Calculated properties

With r2SCAN+rVV10, we obtain for C10H22O2Sn (P-1) an electron effective mass for density of states calculations of 4.7 m_e, an effective conduction band density of states (300 K) of 2.6e+20 per cm³, a gap to the next-higher conduction band of 0.23 eV, a hole effective mass mp* of 3.2 m_e, a mdh* of 5.5 m_e and an effective valence band density of states (300 K) of 3.2e+20 per cm³. Calculations on Y15GdO24 (C2) with DFT (r2SCAN) yield an effective valence band density of states (300 K) of 2.6e+20 per cm³, a spacing between the uppermost valence band and the next one of like spin of 0.00 eV and an energy offset to the valence-band maximum of the other spin channel of 0.10 eV.